Calculated properties

Q: What does HSE06 ΔSCF on r2SCAN+rVV10 geometries give for a C atom (in C4H10N; bonded to 3 H and C; one of 2 alike) of reacted SiH2(NEt2)2 (split into C4H12NSi (on O) and C4H10N (on Si)) on dried amorphous SiO2, with strained, exposed Si and 1.4 free OH per nm² (coverage 0.69 per nm²) (remark: not checked against measurements; one small patch, and a learned potential made the glass; the surface is metastable, as it has a lower form; other products may be lower)?
A: The core-level C 1s binding-energy shift (relative to C bonded to 3 H and C in gaseous SiH2(NEt2)2) is 0.07 eV.